Computed values

crystal	space group	system	theory	result
4H-SiC	-	scandium–aluminum complex (Sc(Si)–Al(Si)), 4H polytype, charge -1, spin 1/2, on the hexagonal site of Si and the quasi-cubic site of Si, about Cs symmetry, nucleus: C with 2 Si at 1.83 Å, 1 Al at 1.99 Å and 1 Sc at 2.14 Å, with the most spin	PBEsol on HSE06 geometries	carbon-13 contact hyperfine coupling 37.1 MHz; ¹³C anisotropic hyperfine parameter b (A∥ = a + 2b) 40.8 MHz; N↑ − N↓ in the atom's Voronoi cell 0.437 electrons
C	Fd-3m, cubic	tin–beryllium complex (Sn(C)–Be(C)), charge -1, spin 1/2, about C3v symmetry, nucleus: C with 4 C at 1.52 to 1.57 Å and 1 Be at 2.06 Å, 2.06 Å from the atom with the most spin, mean of 3 alike	HSE06	carbon-13 contact hyperfine coupling 22.2 MHz; ¹³C anisotropic hyperfine parameter b (A∥ = a + 2b) 2.16 MHz; N↑ − N↓ in the atom's Voronoi cell 0.023 electrons; net s-electron spin within the atom's projector augmented-wave sphere 0.003 electrons; atomic p spin population ρ_p (PAW sphere) 0.003 electrons